Simulation summary

Crystal; Method; Average Bader volume of K [Å3]; Average Bader volume of O [Å3]; Average Bader volume of I [Å3]
antiperovskite K₃OI; r2SCAN+rVV10; 21.9; 21.8; 57.2